Relaxed structures from a DFT study of interstitial F at the In core of the 30° Shockley partial in InP (F-43m)

They can include metastable forms and reference structures, such as a clean host or a free molecule. Learned potentials proposed many of the starting structures, and made any amorphous part.

The defect in the dipole's cell (FIn288P288, charge +3), relaxed in r2SCAN:
577
Lattice="22.3452 -20.4671 0.9988 21.172 20.4671 -0.9253 0 0 16.707" pbc="T T T"
P 13.005 9.781 -0.4
In 27.54 7.236 -0.252
P 27.513 9.784 -0.257
In 15.434 10.617 -0.275
In 29.909 10.641 -0.348
P 15.467 13.186 -0.257
P 17.893 6.388 -0.224
P 25.144 6.377 -0.188
In 20.308 7.229 -0.188
P 20.282 9.784 -0.21
In 22.694 10.631 -0.204
P 22.697 13.186 -0.171
In 17.893 14.031 -0.179
In 25.102 14.038 -0.204
P 22.811 2.969 -0.098
In 17.965 3.837 -0.149
In 25.205 3.825 -0.123
P 17.964 16.595 -0.09
P 25.127 16.592 -0.125
In 20.393 17.465 -0.068
In 15.858 0.443 0.04
In 22.954 0.418 0.04
P 13.521 -0.479 0.142
P 18.3 -3.823 0.209
In 20.706 -2.978 0.178
In 13.548 -3.031 0.293
In 27.995 -3.004 0.261
P 30.524 -7.242 0.404
P 32.971 -3.771 0.397
In 11.175 -6.56 0.479
In 32.944 -6.371 0.498
P 11.225 -4.047 0.492
P 8.739 -7.287 0.615
In 6.345 -3.004 0.732
In 35.421 -3.023 0.803
P 6.387 -0.443 0.865
In 4.055 0.469 0.982
P 42.953 -0.441 1.093
P 35.699 -0.446 1.156
In 40.573 0.435 1.16
P 4.405 3.002 1.237
In 6.86 3.828 1.302
P 6.92 6.385 1.422
In 35.999 3.952 1.469
P 35.984 6.478 1.539
P 9.971 -0.635 1.629
In 33.547 0.695 1.637
In 9.359 7.192 1.622
P 11.891 2.919 1.719
P 33.575 3.175 1.713
In 31.131 7.321 1.726
P 31.131 9.853 1.739
In 11.794 10.646 1.672
In 14.301 3.821 1.849
P 14.244 6.379 1.768
P 28.755 6.412 1.841
P 16.654 9.783 1.823
In 26.305 10.636 1.838
In 28.78 3.867 1.894
P 21.522 6.38 1.908
In 16.667 7.222 1.855
In 23.927 7.23 1.897
P 23.901 9.783 1.882
In 19.074 10.626 1.879
P 19.094 13.186 1.91
P 26.303 13.188 1.87
In 21.51 14.04 1.928
P 19.182 2.978 1.96
P 26.413 2.971 1.977
In 21.589 3.827 1.978
P 21.567 16.599 2.015
In 23.981 17.467 1.991
P 24.183 -0.442 2.137
P 31.391 -0.435 2.133
In 12.242 0.409 2.145
In 19.349 0.43 2.14
In 26.569 0.423 2.121
In 21.957 -16.61 2.237
P 16.95 -0.423 2.189
P 19.541 -17.476 2.278
P 22.011 -14.055 2.327
In 24.431 -13.206 2.338
In 21.999 -6.387 2.344
P 21.932 -3.833 2.272
In 17.104 -2.975 2.302
In 24.341 -2.994 2.286
In 17.228 -13.162 2.382
P 17.208 -10.619 2.419
P 24.448 -10.647 2.373
In 19.621 -9.778 2.372
In 26.87 -9.809 2.422
P 19.587 -7.227 2.358
P 26.862 -7.244 2.395
In 14.754 -6.392 2.445
P 14.71 -3.839 2.408
P 29.249 -3.834 2.38
In 31.674 -3.004 2.44
In 29.283 -6.408 2.473
In 9.96 -3.098 2.473
P 31.725 -10.696 2.569
In 12.375 -9.796 2.562
P 12.357 -7.254 2.606
P 34.162 -7.237 2.612
In 7.531 -6.431 2.709
In 36.597 -6.425 2.819
P 7.557 -3.882 2.77
In 7.818 0.428 2.798
P 36.651 -3.847 2.898
In 39.101 -3.015 2.994
P 2.973 -0.441 3.092
In 0.593 0.438 3.147
P 39.299 -0.449 3.207
In 36.951 0.486 3.268
P 8.133 2.926 3.375
P 37.115 3.024 3.542
In 34.782 7.293 3.65
In 10.592 3.717 3.748
P 10.583 6.302 3.732
In 32.313 3.977 3.806
P 32.359 6.497 3.796
In 13.001 7.199 3.839
P 13.007 9.776 3.778
In 29.914 10.685 3.831
In 27.534 7.259 3.928
P 27.52 9.807 3.921
In 15.431 10.623 3.9
P 15.458 13.194 3.917
P 15.527 2.971 3.975
P 29.988 3.012 3.992
In 17.952 3.818 4.035
P 17.888 6.375 3.957
P 25.142 6.387 3.987
In 20.305 7.223 3.993
P 20.286 9.781 3.97
In 22.698 10.634 3.976
P 22.714 13.193 4.008
In 17.885 14.032 3.996
In 25.124 14.053 3.975
P 22.807 2.972 4.076
In 25.195 3.837 4.053
P 17.944 16.597 4.082
P 25.188 16.614 4.054
In 20.371 17.46 4.108
P 27.779 -0.452 4.233
P 20.579 -0.437 4.218
In 15.663 0.427 4.241
In 22.964 0.423 4.207
In 30.127 0.479 4.184
P 23.135 -17.474 4.323
In 25.56 -16.612 4.334
In 18.365 -16.594 4.374
P 25.628 -14.057 4.431
In 20.815 -13.192 4.421
P 23.212 -7.237 4.44
In 18.38 -6.387 4.449
P 18.319 -3.836 4.383
P 25.572 -3.843 4.393
In 20.719 -2.987 4.354
In 27.986 -3.008 4.442
P 13.223 -0.431 4.37
P 18.398 -14.042 4.461
In 28.055 -13.218 4.502
P 28.087 -10.654 4.522
P 20.818 -10.637 4.459
In 16.006 -9.784 4.519
In 23.234 -9.795 4.457
P 15.976 -7.239 4.516
In 25.63 -6.404 4.472
In 13.476 -2.98 4.475
P 13.602 -10.642 4.614
In 30.514 -9.821 4.638
P 30.523 -7.241 4.582
P 32.97 -3.773 4.58
In 32.944 -6.373 4.677
In 11.113 -6.344 4.667
P 11.057 -3.758 4.685
P 8.73 -7.239 4.793
In 6.434 -3 4.903
In 35.419 -3.017 4.983
P 6.73 -0.441 4.993
In 4.287 0.426 5.132
P 35.69 -0.44 5.328
P 42.866 -0.445 5.264
In 40.49 0.44 5.322
P 4.443 2.98 5.407
In 6.884 3.811 5.461
P 6.931 6.374 5.585
In 35.989 3.948 5.656
P 35.979 6.475 5.73
In 33.533 0.693 5.83
In 9.363 7.192 5.791
In 11.795 10.645 5.848
P 11.842 2.885 5.927
P 33.563 3.174 5.878
In 31.124 7.326 5.885
P 31.127 9.857 5.902
In 14.274 3.791 6.038
P 14.231 6.356 5.951
P 28.748 6.417 6.011
In 16.656 7.213 6.031
P 16.648 9.777 5.997
In 26.304 10.63 6.02
P 19.19 2.976 6.137
P 26.397 2.972 6.148
In 28.761 3.874 6.073
P 21.525 6.377 6.087
In 23.93 7.226 6.08
P 23.901 9.779 6.062
In 19.07 10.625 6.054
P 19.091 13.188 6.082
P 26.298 13.18 6.056
In 21.509 14.043 6.099
In 23.982 17.478 6.149
In 21.596 3.824 6.159
P 21.568 16.603 6.181
P 16.971 -0.433 6.289
P 24.148 -0.448 6.314
P 31.375 -0.441 6.296
In 19.364 0.427 6.283
In 26.523 0.423 6.286
In 21.94 -16.608 6.415
P 19.521 -17.476 6.452
P 22.002 -14.054 6.504
In 24.42 -13.2 6.516
P 24.444 -10.643 6.549
P 19.582 -7.23 6.543
In 21.994 -6.392 6.525
P 14.71 -3.85 6.534
P 21.926 -3.838 6.457
In 17.102 -2.983 6.459
In 24.334 -2.999 6.466
In 17.223 -13.165 6.563
P 17.205 -10.621 6.605
In 19.618 -9.782 6.553
In 26.867 -9.809 6.602
P 26.858 -7.245 6.572
In 14.759 -6.4 6.602
P 29.243 -3.837 6.558
In 31.668 -3.009 6.622
In 12.105 0.403 6.566
P 31.727 -10.697 6.743
In 12.374 -9.804 6.694
P 12.36 -7.263 6.693
In 29.28 -6.412 6.653
P 34.162 -7.24 6.789
In 7.526 -6.446 6.908
In 9.926 -3.097 6.915
In 36.593 -6.419 6.997
P 7.528 -3.902 6.995
P 36.645 -3.843 7.079
In 39.095 -3.015 7.175
P 2.982 -0.426 7.181
In 7.68 0.445 7.225
In 0.586 0.437 7.264
P 39.285 -0.452 7.396
In 36.932 0.468 7.473
P 8.09 2.963 7.578
P 9.932 -0.627 7.741
P 37.11 3.009 7.719
In 34.769 7.322 7.832
In 10.561 3.738 7.944
P 10.575 6.317 7.911
In 32.294 4.014 7.958
P 32.346 6.528 7.957
In 12.996 7.205 8.017
P 13.006 9.781 7.956
In 29.91 10.641 8.018
P 15.556 2.975 8.149
P 29.979 3.013 8.149
P 17.895 6.387 8.131
In 27.538 7.239 8.117
P 20.283 9.783 8.146
P 27.512 9.786 8.103
In 15.432 10.626 8.075
P 15.461 13.198 8.091
In 17.967 3.836 8.207
In 25.203 3.824 8.245
P 25.143 6.375 8.17
In 20.31 7.227 8.169
In 22.695 10.63 8.153
P 22.698 13.185 8.184
In 17.889 14.04 8.172
In 25.103 14.038 8.152
P 25.128 16.591 8.23
In 30.045 0.47 8.304
P 22.809 2.966 8.261
P 17.953 16.605 8.259
In 20.384 17.47 8.282
P 27.716 -0.463 8.381
P 20.546 -0.43 8.407
In 15.861 0.442 8.396
In 22.949 0.416 8.401
P 23.133 -17.477 8.491
In 25.562 -16.617 8.493
In 20.703 -2.981 8.533
P 13.523 -0.478 8.497
In 18.353 -16.6 8.554
P 25.628 -14.061 8.596
P 18.395 -14.049 8.639
In 20.809 -13.197 8.601
P 20.817 -10.643 8.636
In 23.232 -9.8 8.637
P 23.21 -7.243 8.618
In 18.367 -6.38 8.629
In 25.625 -6.409 8.649
P 25.565 -3.85 8.569
P 18.298 -3.826 8.563
In 13.549 -3.032 8.648
In 27.977 -3.01 8.619
In 28.059 -13.232 8.669
P 28.087 -10.665 8.696
In 15.991 -9.774 8.698
P 15.957 -7.224 8.697
P 13.576 -10.602 8.792
In 30.513 -9.828 8.813
P 30.521 -7.248 8.759
In 11.176 -6.56 8.835
P 11.226 -4.048 8.846
P 32.975 -3.785 8.751
In 32.943 -6.379 8.853
P 8.74 -7.287 8.973
In 6.345 -3.005 9.088
In 35.417 -2.993 9.164
P 6.388 -0.443 9.219
In 4.055 0.468 9.335
P 42.909 -0.434 9.434
P 35.652 -0.428 9.511
In 40.514 0.433 9.497
P 4.406 3 9.591
In 6.86 3.828 9.656
In 35.956 3.932 9.819
P 6.92 6.384 9.775
P 35.976 6.464 9.893
P 9.972 -0.636 9.984
In 33.443 0.675 9.997
P 33.533 3.183 9.977
In 9.359 7.192 9.976
In 11.793 10.648 10.027
P 11.892 2.919 10.073
P 14.244 6.379 10.123
In 31.146 7.294 10.091
P 31.136 9.832 10.094
In 14.302 3.821 10.203
P 28.764 6.398 10.197
In 16.667 7.225 10.207
P 16.652 9.786 10.172
P 23.903 9.781 10.239
In 19.072 10.63 10.231
In 26.307 10.634 10.199
P 26.304 13.186 10.227
P 31.256 -0.487 10.344
P 19.185 2.976 10.317
P 26.426 2.966 10.335
In 21.593 3.824 10.339
In 28.803 3.85 10.267
P 21.525 6.378 10.265
In 23.931 7.227 10.258
P 19.09 13.191 10.259
In 21.506 14.044 10.279
In 23.977 17.469 10.343
P 21.562 16.603 10.363
P 16.954 -0.424 10.546
P 24.181 -0.444 10.497
In 12.243 0.409 10.499
In 19.354 0.428 10.501
In 26.57 0.416 10.492
P 19.517 -17.48 10.631
In 21.936 -16.615 10.589
P 21.928 -3.836 10.626
In 24.337 -2.996 10.643
P 22.002 -14.06 10.68
In 17.215 -13.169 10.737
In 24.423 -13.212 10.691
P 24.442 -10.654 10.726
In 19.616 -9.783 10.726
P 26.852 -7.255 10.748
P 19.584 -7.231 10.712
In 21.995 -6.39 10.699
P 29.228 -3.855 10.733
In 17.104 -2.976 10.657
P 17.204 -10.624 10.772
In 26.863 -9.818 10.776
In 14.754 -6.395 10.799
In 29.271 -6.421 10.828
P 14.71 -3.842 10.762
In 9.961 -3.1 10.828
In 31.647 -3.007 10.769
P 31.725 -10.697 10.923
In 12.375 -9.803 10.918
P 12.358 -7.26 10.96
P 34.161 -7.236 10.969
In 7.532 -6.434 11.067
P 7.557 -3.885 11.126
In 36.594 -6.417 11.171
In 7.818 0.428 11.152
P 36.648 -3.842 11.251
In 39.095 -2.999 11.348
P 2.96 -0.439 11.438
In 0.576 0.437 11.484
P 39.27 -0.436 11.559
In 36.886 0.455 11.662
P 8.133 2.926 11.729
P 37.076 3.007 11.898
In 34.776 7.281 12.006
F 33.502 0.79 12.101
In 10.592 3.718 12.101
P 10.583 6.303 12.086
P 13.006 9.777 12.133
In 32.388 3.902 12.166
P 32.371 6.446 12.152
In 12.999 7.2 12.193
In 29.922 10.668 12.188
P 15.527 2.97 12.329
P 30.035 2.976 12.341
P 17.887 6.376 12.308
P 25.152 6.381 12.345
In 20.303 7.224 12.345
In 27.548 7.246 12.287
P 20.284 9.783 12.321
P 27.525 9.796 12.277
In 15.431 10.623 12.251
In 22.696 10.636 12.328
P 15.457 13.192 12.266
In 17.883 14.035 12.347
In 25.121 14.055 12.327
P 22.82 2.971 12.435
In 17.951 3.818 12.388
In 25.214 3.829 12.415
P 22.712 13.195 12.359
P 17.943 16.599 12.431
P 25.185 16.616 12.405
In 30.199 0.431 12.5
In 20.369 17.462 12.459
P 20.591 -0.435 12.579
P 27.812 -0.448 12.59
In 15.663 0.426 12.595
In 22.981 0.421 12.576
P 23.127 -17.475 12.671
In 18.324 -16.606 12.727
In 25.553 -16.613 12.684
P 18.321 -3.836 12.738
P 25.57 -3.845 12.747
In 20.721 -2.986 12.71
P 13.224 -0.433 12.724
P 18.39 -14.051 12.813
P 25.626 -14.058 12.783
In 20.805 -13.198 12.774
P 20.814 -10.641 12.812
In 23.231 -9.797 12.811
P 23.21 -7.239 12.794
In 18.38 -6.388 12.804
In 25.628 -6.406 12.825
In 13.476 -2.982 12.828
In 27.983 -3.002 12.795
In 28.053 -13.218 12.855
P 28.087 -10.654 12.875
In 16.005 -9.788 12.873
P 15.976 -7.241 12.87
P 30.527 -7.238 12.934
P 32.975 -3.748 12.922
P 13.603 -10.651 12.968
In 30.515 -9.818 12.991
In 11.113 -6.349 13.021
In 32.944 -6.349 13.027
P 11.057 -3.762 13.039
P 8.733 -7.252 13.148
In 6.431 -2.999 13.255
P 6.725 -0.44 13.344
In 35.439 -3.014 13.354
In 4.281 0.427 13.479
P 42.87 -0.443 13.612
In 40.493 0.437 13.661
P 35.828 -0.486 13.81
P 4.441 2.98 13.756
In 6.883 3.811 13.813
P 6.93 6.374 13.938
In 35.988 3.951 14.026
P 35.99 6.48 14.087
In 9.363 7.193 14.144
In 33.641 0.672 14.194
In 31.146 7.294 14.237
In 11.792 10.651 14.2
P 11.841 2.885 14.28
P 33.586 3.179 14.303
P 14.23 6.356 14.304
P 16.647 9.777 14.348
P 31.135 9.832 14.258
In 14.272 3.791 14.391
In 28.809 3.844 14.417
P 21.525 6.378 14.438
P 28.766 6.394 14.367
In 16.655 7.213 14.383
In 23.931 7.227 14.429
P 23.9 9.78 14.413
In 19.068 10.626 14.406
In 26.304 10.629 14.369
P 19.091 13.188 14.433
P 26.297 13.18 14.407
P 19.19 2.977 14.489
P 26.43 2.968 14.508
In 21.597 3.825 14.508
In 21.507 14.044 14.451
P 21.568 16.604 14.531
In 23.981 17.479 14.501
P 16.972 -0.433 14.642
In 19.365 0.428 14.636
P 24.189 -0.441 14.68
P 31.425 -0.422 14.667
In 26.581 0.418 14.655
P 19.513 -17.477 14.797
In 21.931 -16.609 14.762
P 21.933 -3.832 14.812
In 17.103 -2.983 14.812
In 24.342 -2.994 14.82
P 22.001 -14.054 14.856
In 17.228 -13.16 14.917
In 24.419 -13.199 14.868
P 24.445 -10.642 14.902
In 19.621 -9.777 14.906
P 19.587 -7.226 14.897
P 26.862 -7.243 14.925
In 21.999 -6.387 14.879
P 14.711 -3.851 14.888
P 29.252 -3.834 14.906
In 12.103 0.402 14.919
P 17.21 -10.616 14.959
In 12.375 -9.808 15.045
In 26.867 -9.807 14.954
P 12.36 -7.267 15.046
In 14.759 -6.402 14.955
In 29.283 -6.406 15.002
In 31.671 -2.978 14.965
P 31.726 -10.696 15.096
P 34.161 -7.233 15.139
In 7.525 -6.447 15.257
P 7.526 -3.903 15.346
In 9.925 -3.098 15.267
In 36.6 -6.438 15.356
P 36.662 -3.869 15.441
In 39.107 -3.021 15.534
P 2.986 -0.425 15.532
In 0.592 0.439 15.612
In 7.677 0.445 15.577
P 39.374 -0.466 15.778
In 37.044 0.468 15.857
P 8.089 2.963 15.93
P 9.929 -0.627 16.092
P 37.137 3.013 16.083
In 34.776 7.33 16.18
In 10.56 3.738 16.297
In 32.33 4.005 16.349
P 10.574 6.317 16.264
P 32.359 6.522 16.337
In 12.995 7.205 16.369
P 15.555 2.975 16.501
P 30.011 3.012 16.529
In 30.152 0.472 16.7
P 23.134 -17.474 16.837
In 25.563 -16.615 16.843
P 20.551 -0.427 16.758
P 27.8 -0.449 16.766
In 18.373 -16.593 16.911
P 25.63 -14.059 16.948
P 25.58 -3.84 16.923
P 18.406 -14.043 16.993
In 20.818 -13.191 16.954
In 28.061 -13.23 17.022
P 28.088 -10.662 17.049
P 20.824 -10.637 16.99
In 23.238 -9.793 16.99
P 23.218 -7.236 16.971
In 18.369 -6.377 16.982
In 25.634 -6.4 17.002
P 13.579 -10.596 17.147
In 15.995 -9.77 17.051
P 15.96 -7.221 17.051
In 30.514 -9.823 17.167
